Calculated properties

Task: estimate the r²SCAN result for BaSmCo<sub>2</sub>O<sub>5</sub> (Pmmm).
Answer: ρ 6.96 g cm⁻³ and formation energy with respect to competing phases 26 meV per atom

Task: estimate the r2SCAN+rVV10 result for AuBSe<sub>2</sub> (Ibam).
Answer: ρ 7.56 g cm⁻³, cohesive energy per atom 4.00 eV per atom and DOS at the Fermi level 0.005 per eV per atom

Q: What does r2SCAN+D4 give for zirconium nitride fluoride (P2<sub>1</sub>/c)?
A: The ΔH<sub>f</sub> is -2.89 eV per atom.

Q: What does PBEsol give for KRh<sub>2</sub>B<sub>2</sub> (I4/mmm)?
A: The ρ(300 K) is 21.1 μΩ cm.